Computed values

Task: estimate the PET-MAD-S 1.6 (machine-learned potential) result for Mg2TiAu2Ga2 in R-3m, No. 166.
Answer: elastic constant C44 47.67 GPa, ν_VRH 0.302, longitudinal wave speed cL in a polycrystal 4.357 km/s, shear sound speed (polycrystalline) 2.320 km/s and elastic-constant Debye temperature TD 295.8 K

Q: What does MACE-MPA-0 (machine-learned potential) give for Pt4Au3Sn in I4/mmm, No. 139?
A: The elastic constant C44 is 47.56 GPa, the ν_VRH is 0.402, the longitudinal wave speed cL in a polycrystal is 3.481 km/s, the shear sound speed (polycrystalline) is 1.410 km/s and the elastic-constant Debye temperature TD is 184.7 K.

Q: What does DFT (PBEsol) give for Ir2CdGa in Fm-3m, No. 225?
A: The elastic constant C44 is 75.84 GPa, the ν_VRH is 0.364, the longitudinal wave speed cL in a polycrystal is 4.458 km/s, the shear sound speed (polycrystalline) is 2.058 km/s and the elastic-constant Debye temperature TD is 280.3 K.

Task: estimate the MACE-MPA-0 (machine-learned potential) result for Fe3B in I-42m.
Answer: elastic constant C44 112.7 GPa, ν_VRH 0.277, longitudinal wave speed cL in a polycrystal 6.628 km/s, shear sound speed (polycrystalline) 3.683 km/s and elastic-constant Debye temperature TD 573.6 K
As measured, Fe3B (amorphous) has a Poisson's ratio of 0.32 (293 K).

Task: estimate the MACE-MPA-0 (machine-learned potential) result for Co5Cu2Ag7 in P4/mmm, No. 123.
Answer: elastic constant C44 66.55 GPa, ν_VRH 0.326, longitudinal wave speed cL in a polycrystal 4.365 km/s, shear sound speed (polycrystalline) 2.219 km/s and elastic-constant Debye temperature TD 302.1 K

Q: What does DFT (r2SCAN) give for AgHf2N3 in P-3m1 (on the lattice of NaHf2N3)?
A: The elastic constant C44 is -39.56 GPa.

Task: estimate the PET-MAD-S 1.6 (machine-learned potential) result for In5GaAlSb7 in R3m, No. 160.
Answer: elastic constant C44 38.92 GPa, ν_VRH 0.298, longitudinal wave speed cL in a polycrystal 3.577 km/s, shear sound speed (polycrystalline) 1.920 km/s and elastic-constant Debye temperature TD 213.5 K

Task: estimate the MACE-MPA-0 (machine-learned potential) result for Cs2NaMnH6 in P-3m1, No. 164.
Answer: elastic constant C44 4.37 GPa, ν_VRH 0.315, longitudinal wave speed cL in a polycrystal 3.339 km/s, shear sound speed (polycrystalline) 1.737 km/s and elastic-constant Debye temperature TD 217.6 K

Task: estimate the MACE-MPA-0 (machine-learned potential) result for Ti3IrPt2Si3 in P3m1, No. 156.
Answer: elastic constant C44 27.02 GPa, ν_VRH 0.387, longitudinal wave speed cL in a polycrystal 4.584 km/s, shear sound speed (polycrystalline) 1.970 km/s and elastic-constant Debye temperature TD 256.4 K

Task: estimate the Stillinger-Weber (force field) result for CdHg4S5 in I-4.
Answer: elastic constant C44 32.54 GPa, ν_VRH 0.321, longitudinal wave speed cL in a polycrystal 3.808 km/s, shear sound speed (polycrystalline) 1.955 km/s and elastic-constant Debye temperature TD 222.7 K

Q: What does PET-OMat-S (machine-learned potential) give for MoPt5 in P4/mmm, No. 123?
A: The elastic constant C44 is 87.01 GPa, the ν_VRH is 0.348, the longitudinal wave speed cL in a polycrystal is 4.292 km/s, the shear sound speed (polycrystalline) is 2.071 km/s and the elastic-constant Debye temperature TD is 277.8 K.

Task: estimate the MACE-MPA-0 (machine-learned potential) result for Pd2Au3In3 in P-62m, No. 189.
Answer: elastic constant C44 26.15 GPa, ν_VRH 0.376, longitudinal wave speed cL in a polycrystal 3.013 km/s, shear sound speed (polycrystalline) 1.341 km/s and elastic-constant Debye temperature TD 167.9 K

Task: estimate the EAM (force field) result for CoPt7 in I4/mmm.
Answer: elastic constant C44 91.54 GPa, ν_VRH 0.382, longitudinal wave speed cL in a polycrystal 4.333 km/s, shear sound speed (polycrystalline) 1.891 km/s and elastic-constant Debye temperature TD 260.7 K

Q: What does PET-OMAD-S (machine-learned potential) give for ordered Hg0.5Mg0.5S in R3m, No. 160?
A: The elastic constant C44 is 13.87 GPa, the ν_VRH is 0.377, the longitudinal wave speed cL in a polycrystal is 3.920 km/s, the shear sound speed (polycrystalline) is 1.743 km/s and the elastic-constant Debye temperature TD is 203.5 K.

Q: What does SevenNet-0 (machine-learned potential) give for WCrSi4C6 in P3m1, No. 156?
A: The elastic constant C44 is 59.58 GPa, the ν_VRH is 0.342, the longitudinal wave speed cL in a polycrystal is 7.500 km/s, the shear sound speed (polycrystalline) is 3.677 km/s and the elastic-constant Debye temperature TD is 557.3 K.

Q: What does PET-OMAD-S (machine-learned potential) give for Ta3Mo5 in P4/mmm, No. 123?
A: The elastic constant C44 is 67.51 GPa, the ν_VRH is 0.343, the longitudinal wave speed cL in a polycrystal is 5.058 km/s, the shear sound speed (polycrystalline) is 2.470 km/s and the elastic-constant Debye temperature TD is 327.2 K.

Task: estimate the PET-OMat-S (machine-learned potential) result for HfZr2In in P4/mmm, No. 123.
Answer: elastic constant C44 66.94 GPa, ν_VRH 0.270, longitudinal wave speed cL in a polycrystal 4.236 km/s, shear sound speed (polycrystalline) 2.377 km/s and elastic-constant Debye temperature TD 280.2 K

Q: What does PET-OMAD-S (machine-learned potential) give for BaCu2Si in P63/mmc?
A: The elastic constant C44 is 9.53 GPa, the ν_VRH is 0.306, the longitudinal wave speed cL in a polycrystal is 3.879 km/s, the shear sound speed (polycrystalline) is 2.050 km/s and the elastic-constant Debye temperature TD is 248.1 K.

Task: estimate the SevenNet-0 (machine-learned potential) result for Hf2Co in I4/mcm, No. 140.
Answer: elastic constant C44 4.77 GPa and ν_VRH 0.457

Task: estimate the hybrid DFT (HSE06) result for LaNiO6Br in P312, No. 149 (at the lattice parameters of LaNiO6I).
Answer: elastic constant C44 43.05 GPa, largest single-site spin moment (m_max) 1.744 μ_B, ν_VRH 0.290, longitudinal wave speed cL in a polycrystal 5.765 km/s, shear sound speed (polycrystalline) 3.137 km/s and elastic-constant Debye temperature TD 438.7 K

Q: What does MACE-MPA-0 (machine-learned potential) give for Ta2VCo3 in P63/mmc?
A: The elastic constant C44 is 58.71 GPa, the ν_VRH is 0.332, the longitudinal wave speed cL in a polycrystal is 5.103 km/s, the shear sound speed (polycrystalline) is 2.557 km/s and the elastic-constant Debye temperature TD is 361.2 K.

Q: What does EAM (force field) give for WPt5 in P-62m, No. 189?
A: The elastic constant C44 is 25.54 GPa, the ν_VRH is 0.412, the longitudinal wave speed cL in a polycrystal is 3.735 km/s, the shear sound speed (polycrystalline) is 1.442 km/s and the elastic-constant Debye temperature TD is 194.4 K.

Q: What does SevenNet-0 (machine-learned potential) give for Mg2LiAlTe4 in I-42m?
A: The elastic constant C44 is 17.48 GPa, the ν_VRH is 0.321, the longitudinal wave speed cL in a polycrystal is 3.504 km/s, the shear sound speed (polycrystalline) is 1.801 km/s and the elastic-constant Debye temperature TD is 188.1 K.

Task: estimate the EAM (force field) result for CoNi3Cu2 in P3m1, No. 156.
Answer: elastic constant C44 61.80 GPa, ν_VRH 0.293, longitudinal wave speed cL in a polycrystal 5.264 km/s, shear sound speed (polycrystalline) 2.848 km/s and elastic-constant Debye temperature TD 422.3 K

Task: estimate the MACE-MPA-0 (machine-learned potential) result for Pt2NiAuAl6 in P3m1.
Answer: elastic constant C44 70.05 GPa, ν_VRH 0.298, longitudinal wave speed cL in a polycrystal 5.253 km/s, shear sound speed (polycrystalline) 2.817 km/s and elastic-constant Debye temperature TD 372.6 K

Task: estimate the MACE-MPA-0 (machine-learned potential) result for gallium monoarsenide in P63/mmc, No. 194 (at the lattice parameters of AlAs).
Answer: elastic constant C44 38.49 GPa, ν_VRH 0.369, longitudinal wave speed cL in a polycrystal 4.621 km/s, shear sound speed (polycrystalline) 2.105 km/s and elastic-constant Debye temperature TD 266.9 K
As measured, unstrained GaAs (F-43m) has a longitudinal speed of sound of 5150 m/s and a transverse speed of sound of 3.35 km/s (single crystal, 300 K, piezoelectrically active shear mode). As measured, unstrained GaAs (sphalerite, F-43m) has a Poisson's ratio of 0.29. As measured, unstrained GaAs (zincblende, F-43m) has a Debye temperature of 355 K.

Task: estimate the SG4 result for ordered Hg0.75Mg0.25S0.25Te0.75 in R3m, No. 160.
Answer: elastic constant C44 9.95 GPa, ν_VRH 0.372, longitudinal wave speed cL in a polycrystal 2.917 km/s, shear sound speed (polycrystalline) 1.317 km/s and elastic-constant Debye temperature TD 139.5 K

Q: What does DFT (r2SCAN) give for Hf4Ru5Li in P4/mmm, No. 123 (at the lattice parameters of Hf4Ru5Zn)?
A: The elastic constant C44 is 46.55 GPa, the ν_VRH is 0.304, the longitudinal wave speed cL in a polycrystal is 4.568 km/s, the shear sound speed (polycrystalline) is 2.424 km/s and the elastic-constant Debye temperature TD is 319.0 K.

Q: What does SevenNet-l3i5 (machine-learned potential) give for Mn2RuInN in P4/mmm, No. 123?
A: The elastic constant C44 is 38.08 GPa, the ν_VRH is 0.375, the longitudinal wave speed cL in a polycrystal is 6.407 km/s, the shear sound speed (polycrystalline) is 2.868 km/s and the elastic-constant Debye temperature TD is 409.1 K.

Q: What does SevenNet-0 (machine-learned potential) give for La2Pt5Si2 in P4/mmm?
A: The elastic constant C44 is 32.30 GPa, the ν_VRH is 0.403, the longitudinal wave speed cL in a polycrystal is 3.617 km/s, the shear sound speed (polycrystalline) is 1.456 km/s and the elastic-constant Debye temperature TD is 184.9 K.

Q: What does PET-OMat-S (machine-learned potential) give for ScRuZn5 in P4/mmm, No. 123?
A: The elastic constant C44 is 46.30 GPa, the ν_VRH is 0.344, the longitudinal wave speed cL in a polycrystal is 4.215 km/s, the shear sound speed (polycrystalline) is 2.057 km/s and the elastic-constant Debye temperature TD is 266.3 K.

Q: What does PET-OMAD-S (machine-learned potential) give for Ge2SSe in P4/mmm?
A: The elastic constant C44 is 18.53 GPa, the ν_VRH is 0.273, the longitudinal wave speed cL in a polycrystal is 4.608 km/s, the shear sound speed (polycrystalline) is 2.574 km/s and the elastic-constant Debye temperature TD is 312.8 K.